Simulation summary

Calculations on RuO4 adsorbed on a full inhibitor layer of pyridine (bound by pyridine → C5H4N* + ½ H2; 4.7 per nm²) on clean (111) facet of Cu (1.48 nm² supercell) with r2SCAN+rVV10 (remark: not checked against measurements; the inhibitors move aside, over an unknown barrier) yield a molecular E_ads, negative for exothermic adsorption of -2.71 eV. With optB88-vdW//r2SCAN+rVV10, we obtain for tetrakis(dimethylamido)hafnium adsorbed on a full inhibitor layer of butanethiol (bound by BuSH → C4H9* + S* + ½ H2; 2.7 per nm²), less one molecule per cell, on clean (110) facet of W (1.48 nm² supercell) (remark: not checked against measurements; the inhibitors move aside, over an unknown barrier) a molecular E_ads, negative for exothermic adsorption of -1.34 eV. With optB88-vdW//r2SCAN+rVV10, we obtain for isopropoxodimethylaluminium adsorbed on a full inhibitor layer of acetic acid (bound by AcOH + OH* → C2H3O2* + H2O; 5.4 per nm²), less one molecule per cell, on amorphous Al2O3 surface bearing 7.2 OH groups per nm² (1.11 nm² supercell) (remark: not checked against measurements; one patch of a glass that a learned potential made; the reference layer relaxed to a lower form; the slab has a lower form) a molecular E_ads, negative for exothermic adsorption of -1.69 eV. With rev-vdW-DF2//r2SCAN+rVV10, we obtain for bis(cyclopentadienyl)ruthenium adsorbed on (111) face of TiN with a complete fluorine adlayer in the bulk-continuation nitrogen sites (0.93 nm² supercell) (remark: not checked against measurements) a molecular E_ads, negative for exothermic adsorption of -0.39 eV. Calculations on bis(ethylbenzene)molybdenum adsorbed on a full inhibitor layer of trimethoxy(propyl)silane (bound by Si(nPr)(OMe)3 + H* → SiC5H13O2* + CH4O; 2.8 per nm²), less one molecule per cell, on amorphous SiO2 surface bearing 4.1 OH groups per nm² (1.45 nm² supercell) with HSE06-D3(BJ)//r2SCAN+rVV10 (remark: not checked against measurements; one patch of a glass that a learned potential made; the slab has a lower form) yield a molecular E_ads, negative for exothermic adsorption of -0.93 eV. Calculations on methylsilane adsorbed on Si0.5Ge0.5(100)-(2×1) with the dangling bond of each dimer atom saturated by one Cl (1.22 nm² supercell) with r2SCAN+rVV10 (remark: not checked against measurements; one random arrangement of the alloy) yield a molecular E_ads, negative for exothermic adsorption of -0.20 eV. With HSE06-D3(BJ)//r2SCAN+rVV10, we obtain for MoCl5 adsorbed on a full inhibitor layer of acetylacetone (enol) (bound by Hacac + OH* → C5H7O2* + H2O; 3.3 per nm²), less one molecule per cell, on amorphous HfO2 with 6.7 OH per nm² (1.19 nm² cell) (remark: not checked against measurements; its electronic state is in doubt; one patch of a glass that a learned potential made) a molecular E_ads, negative for exothermic adsorption of -0.75 eV. With RPBE//r2SCAN+rVV10, we obtain for RuO4 adsorbed on Mo(110) with a (2×1) array of threefold-coordinated O adatoms at a coverage of 0.5 ML (1.12 nm² supercell) (remark: not checked against measurements; includes a rearrangement of the surface; the adsorbed molecule has a nearly broken bond) a molecular E_ads, negative for exothermic adsorption of -4.47 eV. With rev-vdW-DF2//r2SCAN+rVV10, we obtain for (diisopropylamino)silane adsorbed on a-Si3N4 with an areal density of 4.3 per nm² for NH2 and 4.3 per nm² for NH (1.16 nm² supercell) (remark: not checked against measurements; one patch of a glass that a learned potential made; the slab has a lower form) a molecular E_ads, negative for exothermic adsorption of -0.59 eV. With HSE06-D3(BJ)//r2SCAN+rVV10, we obtain for SiH3Cl adsorbed on Si(100)-(2×1), with one H on each dimer atom (1.18 nm² cell) (remark: not checked against measurements) a molecular E_ads, negative for exothermic adsorption of -0.39 eV. Calculations on acetylacetone (enol) adsorbed on clean (0001) facet of Co (0.84 nm² supercell) with RPBE//r2SCAN+rVV10 (remark: not checked against measurements) yield a molecular E_ads, negative for exothermic adsorption of 0.82 eV. With RPBE//r2SCAN+rVV10, we obtain for H2O adsorbed on a full inhibitor layer of HCOOH (bound by HCOOH → CHO2* + ½ H2; 7.6 per nm²) on clean (0001) facet of Ru (1.57 nm² supercell) (remark: r2SCAN+rVV10 missed its lab check on layers' densities and losses) a molecular E_ads, negative for exothermic adsorption of 0.13 eV. Calculations on MoCl5 adsorbed on amorphous Si2N2O surface terminated with 1.7 NH2, 3.4 OH and 3.4 NH groups per nm² (1.18 nm² supercell) with rev-vdW-DF2//r2SCAN+rVV10 (remark: not checked against measurements; includes a surface proton's move; one patch of a glass that a learned potential made; the slab has a lower form) yield a molecular E_ads, negative for exothermic adsorption of -1.26 eV. Calculations on H2 adsorbed on a full inhibitor layer of 3-hexyne (bound by hexyne + H* → C6H11*; 3.0 per nm²) on hydroxylated monoclinic ZrO2(-111), with 4.5 bridging OH per nm² (1.33 nm² cell) with rev-vdW-DF2//r2SCAN+rVV10 (remark: r2SCAN+rVV10 missed its lab check on layers' densities and losses) yield a molecular E_ads, negative for exothermic adsorption of -0.02 eV. Calculations on pentakis(dimethylamido)tantalum adsorbed on Cu2O(100) surface bearing 5.6 bridging OH groups per nm², representing the native oxide of copper (1.43 nm² supercell) with r2SCAN+rVV10 (remark: not checked against measurements) yield a molecular E_ads, negative for exothermic adsorption of -1.23 eV. With HSE06-D3(BJ)//r2SCAN+rVV10, we obtain for dicarbonyl(cyclopentadienyl)(ethyl)ruthenium adsorbed on amorphous TiO2 surface bearing 4.1 OH groups per nm² (1.46 nm² supercell) (remark: not checked against measurements; one patch of a glass that a learned potential made) a molecular E_ads, negative for exothermic adsorption of -1.17 eV.